Q: What does r2SCAN+rVV10 give for Y₄Ni₄I in Immm?
A: The V/N is 21 Å³ per atom.

Q: What does PBEsol give for (2/3 ML H + 1/3 ML Br)/Si(111) under an applied strain of +0.5% (remark: counted from the hydrogen-terminated face)?
A: The surface stress change is 0.0755 N/m.

Task: estimate the PBE result for NiBe₃ (111) in Pm-3m (no spin).
Answer: surface energy per unit area 2.0 J/m^2

Task: estimate the HSE06 result for CrWO₆ in P2₁.
Answer: calculated VBM–CBM gap 3.0 eV